First-principles data

r²SCAN predicts that the thallium chromium vanadium selenide TlCr3V2Se8 (C2/m) (remark: the magnetic order is undecided) has a max. atomic moment of 2.94 μ_B, a μ_0M_s of 0.27 T, a Fermi-level spin polarization magnitude of 100 % and an energy of the lowest non-ferromagnetic order relative to the ferromagnetic state of -2 meV per magnetic atom.
r²SCAN gives KYMn2O6 (Pmc21) a max. atomic moment of 2.35 μ_B, a μ_0M_s of 0.00 T and an energy of the lowest non-ferromagnetic order relative to the ferromagnetic state of -76 meV per magnetic atom.
r2SCAN+rVV10 predicts that RbRuBrF5 (P-1) has a max. atomic moment of 1.55 μ_B, a μ_0M_s of 0.00 T and an energy of the lowest non-ferromagnetic order relative to the ferromagnetic state of -10 meV per magnetic atom.
r²SCAN predicts that GdAgIn intermetallic (P-62m) has a max. atomic moment of 7.16 μ_B, a μ_0M_s of 1.22 T, a Fermi-level spin polarization magnitude of 6 % and an energy of the lowest non-ferromagnetic order relative to the ferromagnetic state of 2 meV per magnetic atom.
r²SCAN predicts that the lithium nickel titanium oxide Li2NiTiO4 (I-4m2) has a max. atomic moment of 1.56 μ_B, a μ_0M_s of 0.00 T and an energy of the lowest non-ferromagnetic order relative to the ferromagnetic state of -113 meV per magnetic atom.
r²SCAN predicts that the sodium iron oxide NaFe2O4 (P-1) has a max. atomic moment of 3.86 μ_B, a μ_0M_s of 0.00 T and an energy of the lowest non-ferromagnetic order relative to the ferromagnetic state of -127.7 meV per magnetic atom.
r2SCAN+U predicts that orthorhombic PrNiO3 (remark: 4f moments left out) has a max. atomic moment of 1.42 μ_B, a μ_0M_s of 0.21 T, a Fermi-level spin polarization magnitude of 100 % and an energy of the lowest non-ferromagnetic order relative to the ferromagnetic state of 39 meV per magnetic atom.
r2SCAN+rVV10 predicts that Rb3GdF6 (P21/c) (remark: the magnetic order is undecided) has a max. atomic moment of 6.83 μ_B, a μ_0M_s of 0.39 T and an energy of the lowest non-ferromagnetic order relative to the ferromagnetic state of 0.0 meV per magnetic atom.
r2SCAN+rVV10 gives Cd2Mn3Fe2S8 (Cm) a max. atomic moment of 4.08 μ_B, a μ_0M_s of 0.18 T and an energy of the lowest non-ferromagnetic order relative to the ferromagnetic state of -286 meV per magnetic atom.
r²SCAN predicts that FeTe3I2 (Cmcm) (remark: the magnetic order is undecided) has a max. atomic moment of 2.80 μ_B and a μ_0M_s of 0.00 T.
r²SCAN predicts that Ba2FeSbO6 (P4/mmm) has a max. atomic moment of 3.85 μ_B, a μ_0M_s of 0.00 T and an energy of the lowest non-ferromagnetic order relative to the ferromagnetic state of -152 meV per magnetic atom.
r2SCAN+rVV10 gives the lanthanum technetium oxide La2TcO4 (I4/mmm) a max. atomic moment of 1.46 μ_B, a μ_0M_s of 0.00 T and an energy of the lowest non-ferromagnetic order relative to the ferromagnetic state of -490 meV per magnetic atom.